First-principles data

[ωB97M-V//ωB97X-D3(BJ)] gaseous TiS, name: titanium monosulfide (remark: spin-contaminated): E(anion//anion) − E(anion//neutral) = -0.04 eV
[r2SCAN ΔSCF on r2SCAN+rVV10 geometries] pristine NiAl(110), surface Al atom (bonded to 6 Ni and 4 Al, and to Cl of the adsorbate; level with the adsorbate-free surface's top heavy atom) beside adsorbed atomic Cl, θ = 1.08 nm⁻² (remark: its lab check passed, but had no case like this): Al 2p3/2 core-level shift with respect to the substrate line = 0.45 eV, initial-state contribution to the substrate-referenced aluminum 2p3/2 binding-energy shift = 0.57 eV, final-state contribution to the Al 2p3/2 core-level shift relative to the substrate peak = -0.12 eV
[DFT (PBEsol)] Hf0.5Zr0.5O2 (polar orthorhombic, Pca2_1) co-doped with Gd on 6.25% and Sc on 6.25% of cation sites, with charge-compensating vacancies on 3.12% of the O sublattice, stress-free, one Hf14Zr14Gd2Sc2O62 SQS, monodomain, 1 = long axis, 3 = polarization direction with fluorite as the nonpolar reference (remark: not checked against measurements; the polar phase is strongly distorted; functionals disagree widely): 33 component of the piezoelectric strain tensor d = 0.0 pm/V, effective thin-film piezoelectric constant d33,f, clamped in plane, along c = 0.45 pm/V
[PBEsol ΔSCF on r2SCAN+rVV10 geometries] α-cristobalite SiO2(101) surface with 4.9 single silanol groups per nm², Si atom (in ClH2Si; bonded to 2 H and Cl, and to O of the surface) of the adsorbed product of the step O-SiMe3* + SiH2Cl2 → O-SiH2Cl* + SiMe3Cl (earlier: SiMe3(NMe2) binds at O-H and loses NMe2 as HNMe2), θ = 0.61 nm⁻² (remark: not checked against measurements; the product may have lower forms): Si 2p3/2 BE shift relative to gas-phase SiH2Cl2 (Si bonded to 2 H and 2 Cl) = -0.59 eV
[scalar-relativistic r2SCAN] free pair of neutral molybdenum and mercury atoms, unrestricted formalism, lowest electronic state obtained: ⟨S²⟩ at 2.6 Å = 12.01, ⟨S²⟩ at 2.8 Å = 12.01
[HISS] interstitial O in amorphous In-Ga-Zn-O with an In:Ga:Zn atomic ratio of 3:2:1, at a site where it rests at charge 0 as a peroxide ion, with O bonded to Ga at 1.93 Å, In at 2.28 Å, and O bonded to In at 2.25 Å (remark: a learned potential made the glass; not checked against measurements, and a related check on crystals missed; one site in one model; includes a lasting rearrangement of the glass): transition level ε(2−/0) measured down from the CBM = 1.23 eV, transition level ε(2−/0) measured from the VBM = 2.21 eV
[HISS] F on O's site in amorphous In2O3, at an O site originally bonded to In at 2.12 Å, In at 2.13 Å, In at 2.26 Å, In at 2.36 Å (remark: a learned potential made the glass; not checked against measurements; one site in one model): energy of the oxygen vacancy filling reaction with half a molecule of F2 (defect charge 0 unfilled and +1 filled, Fermi level at the conduction band minimum, negative if favoured) = -4.79 eV, energy of the oxygen vacancy filling reaction with half a molecule of F2 (defect charge +2 unfilled and +1 filled, Fermi level at the conduction band minimum, negative if favoured) = -4.99 eV
[DFT (r2SCAN)] In-Ga-Zn oxide (amorphous, 2:1:2 metal atomic ratio), In atom (bonded to 6 O; 3.38 Å from the defect) at interstitial H (charge -1; as a hydroxyl; nearest metals Ga at 2.3 Å, In at 2.4 Å, Zn at 2.7 Å, In at 2.7 Å and Zn at 2.8 Å) (remark: such values missed their lab check, which had only other elements; a learned potential made the glass; it may ionize in a larger cell; metals trap two of the electrons, and in HSE06 such forms are almost never as stable as charge +1): QCC C_Q for In-115 = 145 MHz, η (EFG) = 0.74
[RPBE ΔSCF on r2SCAN+rVV10 geometries] clean Ru(0001), C atom (in C2H5Zn; bonded to 3 H and C) of the adsorbed product of the step ZnEt2 → ZnEt* + Et*, θ = 0.99 nm⁻² (remark: its lab check passed, but had no case like this; the product may have lower forms; a charge-transfer final state, so the main line may lie higher): C 1s binding energy (referenced to the Fermi level, calibrated to one measured line) = 284.21 eV
[PBEsol + Boltzmann transport with a constant mean free path] SrRu2Ge2 in I4/mmm, r2SCAN structure (remark: the same calculation in r2SCAN missed its lab check; the mean Hall coefficient's sign depends on the scattering that is assumed): normal Hall coefficient at 295 K (low field along a, negative for n-type conduction) = -9.32 ×10⁻¹⁰ m³/C, ordinary weak-field Hall coefficient at 295 K with the field along the c axis (negative for electron-like carriers) = 8.06 ×10⁻¹⁰ m³/C, directionally averaged low-field Hall coefficient R0 at T = 295 K = -3.53 ×10⁻¹⁰ m³/C
[PBEsol (partly with r2SCAN force constants) + T-matrix and Boltzmann transport] indium phosphide, Hf substituting for In (HfIn), [defect] = 1×10²⁰ cm⁻³, q = +1, ignoring scattering from mobile carriers (remark: the same calculation in r2SCAN missed its lab check on dopants that give free carriers; the defect's scattering is probably a little low): κph at T = 200 K = 32.7 W m⁻¹ K⁻¹, κph at T = 400 K = 18.2 W m⁻¹ K⁻¹, κph at T = 600 K = 12.3 W m⁻¹ K⁻¹
[HSE06 on r2SCAN geometries] In-Ga-Zn oxide (amorphous, 5:1:6 metal atomic ratio), Zn atom (bonded to 4 O at 1.89 to 2.12 Å), melt-quench model no. 4, without defects (remark: such values missed their lab check; a learned potential made the glass): zinc-67 quadrupolar coupling C_Q = -31.0 MHz
[r2SCAN+rVV10] (100)-cut slab of θ-Al2O3 (C2/m) with 6 cationic layers and vacuum on both sides, indexed on a 11.8 × 2.9 × 5.6 Å cell, 2×1 cell, with 2 × (O replaced by NH) on each face per 33 Å² cell (remark: not checked against measurements; sensitive to the arrangement of H; the k-mesh can miss a band edge): mean ionization potential (IP) of the top and bottom surfaces = 5.67 eV, E_vac − E_CBM averaged over both faces = 0.88 eV, calculated VBM–CBM gap (counting any surface states) = 4.79 eV
[transition-state theory on RPBE//r2SCAN+rVV10] otherwise H-saturated 4H-SiC(0001), reaction H(g) + F* → HF(g) (abstraction by a radical) at a surface Si atom, co-adsorbed H on an adjacent Si, slab supercell with 0.98 nm² surface area per side (remark: r2SCAN+rVV10 missed its lab check on barriers; its electronic state is in doubt): log10 of the gas-surface reaction rate in s⁻¹ per free site at a reactant gas pressure of 1 Torr and 1100 °C = 1.0, log10 of the gas-surface reaction rate in s⁻¹ per free site at a reactant gas pressure of 1 Torr and 1350 °C = 1.7, log10 of the gas-surface reaction rate in s⁻¹ per free site at a reactant gas pressure of 1 Torr and 1600 °C = 2.3
[harmonic transition-state theory on optB88-vdW//rev-vdW-DF2] reaction CH2CCH* + O* → CH2CC* + OH* on the Mo(111) surface (remark: the same calculation in rev-vdW-DF2 missed its lab check on barriers): base-10 logarithm of the per-site forward rate constant in s⁻¹ at 200 °C and unit coverages = -0.8, base-10 logarithm of the per-site forward rate constant in s⁻¹ at 300 °C and unit coverages = 1.6, base-10 logarithm of the per-site forward rate constant in s⁻¹ at 400 °C and unit coverages = 3.3, lg(k_rev/s⁻¹) at 300 °C, site-normalised, unit coverages = 3.4
[RPBE//r2SCAN+rVV10] initially bare amorphous HfO2, after replacing 5.0 O per nm² by 2 Cl each, 1.20 nm² cell (remark: a rebuilt layer, which a real surface needn't reach; one patch of a glass that a learned potential made): shift of the vacuum level from the unmodified surface, relative to the potential deep in the slab = 1.50 eV